Calculations on Ba₂NiTe₄O₁₀Cl₂ (P1̄) with r2SCAN+U and HSE06 yield a highest LO frequency of the IR-active modes of 774 cm⁻¹.
Calculations on Na3BiO3 (I-43m) with DFT-r2SCAN yield a highest LO frequency of the IR-active modes of 625 cm⁻¹.
With r2SCAN and r2SCAN+rVV10, we obtain for AsO2 (Pnma) a highest LO frequency of the IR-active modes of 967 cm⁻¹.
With DFT-r2SCAN, we obtain for BaMo₂O₄(PO₄)₂ (P2₁/c) a highest LO frequency of the IR-active modes of 1137 cm⁻¹.
With DFT-r2SCAN, we obtain for chalcopyrite MgGeP₂ a highest LO frequency of the IR-active modes of 419 cm⁻¹.
Calculations on Ga₂(SeO₄)₃ (R3̄) with DFT-r2SCAN yield a highest LO frequency of the IR-active modes of 1009 cm⁻¹.
Calculations on SrPtO3 (Cmcm) with DFT-r2SCAN yield a highest LO frequency of the IR-active modes of 651 cm⁻¹.
With DFT-r2SCAN, we obtain for SmBO3 (P-1) a highest LO frequency of the IR-active modes of 1463 cm⁻¹.